Ba₃MgO₉Sb₂ (space group P6₃/mmc), structure relaxed with r2SCAN+rVV10 by DFT (r2SCAN) (remark: of the electrons alone, at long wavelengths) => refractive index 1.92, birefringence 0.0279
α-NbO2 (space group I41/a) by DFT-PBE (remark: of the electrons alone, at long wavelengths) => refractive index 3.58, birefringence 0.276
zinc-blende InP by B3LYP (remark: of the electrons alone, at long wavelengths) => refractive index 3.14, birefringence 0.000 [observed: refractive index 3.1 (298 K)]